DFT results

lead lanthanum vanadium oxide PbLaV2O5 (P4/mmm) by GGA-PBEsol -> theoretical E_gap 0.00 eV